Calculated properties

Calculations on the etch step (*N)2(*NH)SiH + HF(g) → (*N)2(*NH)SiF + H2(g) (HF replacing H) on β-Si₃N₄(0001) with 6.0 Si-H and 6.0 NH per nm² (1.50 nm² slab model) with rev-vdW-DF2//r2SCAN+rVV10 (remark: r2SCAN+rVV10 missed its lab check on barriers) yield an activation energy E_a with respect to the adsorbed reactant state of 1.56 eV, an energy of the transition state with respect to the infinitely separated reactants of 1.08 eV and an activation energy of the reverse reaction starting from the adsorbed products of 2.64 eV.
Calculations on Si-O bond breaking by H₃PO₄ in the water-solvated Si(CH₃)(OH)₂-OSiH₃ cluster model of a low-permittivity organosilicate (no added explicit waters, c(etchant) = 1 mol dm⁻³, adduct-free direct pathway) with DLPNO-CCSD(T)/CBS//B3LYP-D4 plus ωB97M-V/SMD solvation (remark: this method missed its lab check) yield a ΔG_RC relative to isolated reactants (T = 25 °C) of 9.6 kJ/mol, a free-energy level of the transition state relative to the separated reactants, Si-O bond making with Si-O scission and H transfer, 25 °C of 104.1 kJ/mol and a free energy of the product complex with respect to the isolated reactants at 25 °C of 19.8 kJ/mol.
With DD-PBE0 on HSE06 geometries, we obtain for the V_Ga–Hᵢ complex in zinc-blende GaP (charge 0, spin 1, about C3v symmetry, nucleus: P with 4 Ga at 2.36 to 2.37 Å, 3.9 Å from the atom with the most spin, mean of 3 alike) (remark: the isotropic part lacks core polarization) an isotropic hfcc a(³¹P) of 8.66 MHz and a ³¹P dipolar HFC A_dip (A∥ = A_iso + 2A_dip) of 6.57 MHz.
Calculations on a lone Au adatom at a step of Pt(100) whose edge runs along a close-packed row with r2SCAN+rVV10 (remark: this method missed its lab check on metal adatoms; the program warned about an electronic state) yield an atomic adsorption energy at the ascending step edge, relative to the free atom (negative if bound) of -4.002 eV.
With r2SCAN+rVV10, we obtain for the reaction Si-CH3 + CH3OH → Si-OCH3 + CH4 of one molecule with one Si-CH3 bond in porous organosilicate glass (SiCOH) with two methyl groups to three Si (modelled as Si27C18O45H54) (at one 1.84 Å bond picked for a low transition state, with the attacked Si bonded to 3 O and 1 C, and the leaving C to 3 H and 1 Si at angles of 110°, 111° and 111° to the bond) (remark: not checked against measurements; the glass is a bond-switching model) a pre-reactive complex energy relative to the separated reactants (free molecule and empty glass) of -0.53 eV.
With transition-state theory with Eckart tunneling on PW6B95-D3(BJ)//ωB97X-D3(BJ), we obtain for the protonolysis reaction Ta(OH)₂Cl₃(g) + H₂O(g) → Ta(OH)₃Cl₂(g) + HCl(g) (remark: the same calculation in ωB97M-V missed its lab check on rates) a log₁₀[k_∞(100 °C)/(cm³ molec⁻¹ s⁻¹)] of -14.8, a log₁₀[k_∞(200 °C)/(cm³ molec⁻¹ s⁻¹)] of -14.5, a log₁₀[k_∞(300 °C)/(cm³ molec⁻¹ s⁻¹)] of -14.3 and a log₁₀[k_∞(400 °C)/(cm³ molec⁻¹ s⁻¹)] of -14.1.
Calculations on a Ti_C center in CN₄Si₂ (Aea2, No. 41) (μ_i = μ_i(pure element) for every species) with r2SCAN with HSE06 band edges (remark: not converged with the cell's size; not checked against measurements) yield a formation energy with the Fermi level at midgap of -0.17 eV and a preferred defect charge q with the electron chemical potential at mid-gap of 0.00 e.
With PBEsol ΔSCF on r2SCAN+rVV10 geometries, we obtain for a surface O atom (bonded to 3 Hf, and to Cl of the adsorbate; 0.5 Å below the adsorbate-free surface's top heavy atom) beside intact adsorbed ClF3 on pristine monoclinic HfO₂(1̄11) (surface coverage 0.76 nm⁻²) (remark: its lab check passed, but had no case like this; at best metastable, as a reacted form is lower) an E_B(O 1s) (adsorbate-free surface E_vac = 0, calibrated to one experimental line) of 536.41 eV and an O 1s binding energy shift relative to the substrate peak of 0.75 eV.